crystal & space group & system & method & remark & result \\
\hline
SnV$_2$HfS$_8$ & Pm & isolated sheet, 2-layer & r2SCAN+D3(BJ) & - & magnetic moment per atom 0.17 μ_B/atom \\
HgCd$_2$SeTe$_2$ & C2 & neutral Hg vacancy (VHg), 24-atom cell, chemical potentials of the pure elements & DFT-LDA & doubtful: it includes the strain energy of another functional's geometry & energy of formation 1.79 eV \\
AuKS$_3$ & C2/c & - & r2SCAN meta-GGA & doubtful & hole effective mass (harmonic mean over directions) 1.446 m_e \\
Sc8Ge3BiTe4 & R-3m & Al substituting for Ge, 1 in 6 & r2SCAN meta-GGA & - & substitution energy E$_{sub}$ 2.17 eV \\